{"compound": "TaNb2TiCo8", "space_group": "P3m1, #156", "method": "SevenNet-0 (machine-learned potential)", "remark": "without LO-TO splitting", "highest optical phonon frequency at Γ [1/cm]": 321}
{"compound": "Mg2Ni2Sn", "space_group": "P4/mbm", "method": "DFT (r2SCAN)", "remark": "doubtful: it includes the strain energy of another functional's geometry", "ΔH_f [eV per atom]": -0.15}
{"compound": "Zr2TiMoSi8", "space_group": "P2, #3", "method": "DFT-PBEsol", "density of states N(E) averaged over approximately E_F ± 0.4 eV [states/eV per atom]": 0.332}
{"compound": "Fe3Sn", "space_group": "P6_3/mmc, #194", "system": "spins ferromagnetic", "method": "PW91", "theoretical VBM–CBM gap [eV]": 0.00}
{"compound": "ordered PtSe0.5Te1.5", "space_group": "C2/m, #12", "method": "rev-vdW-DF2", "density of states N(E) averaged over approximately E_F ± 0.4 eV [states/eV per atom]": 0.351, "energy relative to the Cm ordering [meV per atom]": -3.829}
{"compound": "BaSrHfZrO6", "space_group": "Pmmm, #47", "system": "+1% uniaxial strain along [001]", "method": "DFT (LDA)", "theoretical VBM–CBM gap [eV]": 3.24}
{"compound": "NiAl3", "space_group": "Cmmm", "method": "DFT (r2SCAN)", "mean atomic volume [Å³ per atom]": 13.8}
{"compound": "TaCrN2", "space_group": "P4/mmm, #123", "system": "+4.5% biaxial strain in the (001) plane", "method": "hybrid DFT (HSE06)", "maximum spin magnetic moment on a single atom [Bohr magnetons]": 3.256}
{"compound": "Sr3ZrHf2O9", "space_group": "P4/mmm", "system": "+3% biaxial strain in the (001) plane, other dimensions held", "method": "PBE0@PBE", "theoretical VBM–CBM gap [eV]": 5.89}
{"compound": "NiAgCu2", "space_group": "P-3m1, #164", "method": "DFT (LDA)", "theoretical VBM–CBM gap [eV]": 0.00}
{"compound": "ordered Si0.625Ge0.375", "space_group": "P-43m, #215", "method": "GFN1-xTB (tight binding)", "theoretical VBM–CBM gap [eV]": 0.24}
{"compound": "ZrTaSi2", "space_group": "P4/mmm", "method": "PET-OMat-S (machine-learned potential)", "remark": "without LO-TO splitting", "highest optical phonon frequency at Γ [1/cm]": 405}
{"compound": "Fe2PtPd", "space_group": "P4/mmm, #123", "method": "DFT-PBE", "net magnetization [μB per atom]": 1.67}
{"compound": "HfCrC2", "space_group": "R-3m", "method": "DFT-PBE", "intraband plasma energy for polarisation parallel to the c axis [eV]": 4.651, "orientationally averaged ρλ figure of merit [10⁻¹⁶ Ω m²]": 10.17, "resistivity–mean free path product in the basal plane [10⁻¹⁶ Ω m²]": 10.08, "bulk resistivity × MFP, c direction [10⁻¹⁶ Ω m²]": 10.35}
{"compound": "ZnCl2", "system": "freestanding sheet", "method": "DFT-PBE", "remark": "without LO-TO splitting", "highest optical phonon frequency at Γ [1/cm]": 286}
{"compound": "CsLaNF", "space_group": "R3m, #160", "system": "-3% uniaxial strain along [11-20]", "method": "HSE06@PBE", "theoretical VBM–CBM gap [eV]": 2.46}